When MnAsS₄ in C2/m is calculated with rev-vdW-DF2, the density of electronic states g(E) within roughly 0.4 eV on either side of the Fermi level is 0.303 states/eV per atom, the spin polarization around the Fermi energy is -40.04 % and the max. atomic spin moment ms is 2.341 μB. When a Cd_Sn center in Ni₂SnAs in Pmmn (1 in 8) is calculated with optB88-vdW (remark: doubtful: it includes the strain energy of another functional's geometry), the ΔE_sub is 0.15 eV. We ran PBEsol on magnesium carbodiimide in I-42d and found that its computed electronic band gap is 4.07 eV. We ran PBEsol on Ti₂Au(001) surface in I4/mmm (11.1 Å film) and found that its specific surface energy is 2.91 J/m². When a Bi_Mg center (site 3 of 3) in Mg₃Cd₃S₅Se in Pm (1 in 6) is calculated with LDA (remark: doubtful: it includes the strain energy of another functional's geometry), the ΔE_sub is 4.06 eV. We ran r2SCAN on a Tl_In center in InSnVBr₆ in P312 (1 in 6) and found that its computed widest DOS gap near the Fermi level EF is 1.504 eV and its computed E_gap (HOMO-LUMO) is 0.132 eV. When NbCu₂ in I4/mmm is calculated with HSE12s, the density of electronic states g(E) within roughly 0.2 eV on either side of the Fermi level is 0.665 states/eV per atom and the Fermi velocity averaged over the Fermi surface is 6.148 10⁵ m/s. When Tl₂TiO₃(100) surface in Pnma (12.6 Å film) is calculated with r2SCAN, the nearest-neighbor distance averaged over all atoms is 2.040 Å, the z_max − z_min of the slab's atomic positions is 11.84 Å and the closest atom–atom distance is 1.796 Å. When a La_Y center (site 2 of 2) in YHBrI in P-6m2 (1 in 8) is calculated with LDA (remark: doubtful: it includes the strain energy of another functional's geometry), the ΔE_sub is 0.07 eV. We ran optB88-vdW on a S_N center in Ga₂NAs in R3m (1 in 7) and found that its density of electronic states g(E) within roughly 0.4 eV on either side of the Fermi level is 0.120 states/eV per atom. We ran BEEF-vdW on NaAcPb2S4 in I4/mmm and found that its mh* (harmonic average over directions) is 0.177 m_0. When a two-dimensional (2D) nanosheet of In₃GaSe₄ in Cm (2 layers) is calculated with LDA, the mh* (harmonic average over directions) is 2.336 m_0. When a neutral Hf vacancy in HfZrNb2Sn2 in I4mm (30-atom cell) is calculated with HISS, the density of electronic states g(E) within roughly 0.4 eV on either side of the Fermi level is 0.509 states/eV per atom. When an Al_Sn center in MoReSn₂S₈ in P-6m2 (25% Al) is calculated with r2SCAN-L, the density of electronic states g(E) within roughly 0.4 eV on either side of the Fermi level is 0.325 states/eV per atom. When a neutral Al_In center (site 1 of 2) in In₂AlN₃ in P6₃mc (48-atom cell, from the pure elements) is calculated with PBEsol, the energy of formation is -2.93 eV. We ran HSE06 on K₅AuCl₄(110) surface in C2/m (12.6 Å film) and found that its valence band maximum below the vacuum level is 5.37 eV. When an As_Se center (site 2 of 3) in In₂SeS in P3m1 (1 in 9) is calculated with r2SCAN+rVV10, the ΔE_sub is 1.92 eV. We ran r2SCAN on SrMn₂C₂(100) surface in I4/mmm (3.5 Å film) and found that its specific surface energy is 1.74 J/m². We ran rev-vdW-DF2 on a sheet of InGaS2 in P63mc (1 layer) (remark: doubtful) and found that its valence band maximum below the vacuum level is 6.73 eV. When CaMg₂Zn₉ in C2/m is calculated with r2SCAN, the a-axis lattice constant is 9.067 Å, the b-axis length is 5.235 Å and the c-axis length is 8.856 Å. When FeCoPd₂P₂ in P-4m2 is calculated with r2SCAN+SOC, the density of electronic states g(E) within roughly 0.4 eV on either side of the Fermi level is 0.544 states/eV per atom. We ran LDA on a two-dimensional (2D) nanosheet of SnSSe in P6₃mc (1 layer) (remark: doubtful) and found that its conduction band minimum below the vacuum level is 5.67 eV. When W₄Rh₅Zn(101) surface in P4/mmm (5.4 Å film) is calculated with HSEsol, the WF is 4.30 eV. We ran EAM (force field) on Pd₄NiPt₄ in I4/mmm and found that its elastic-constant Debye temperature TD is 282.7 K.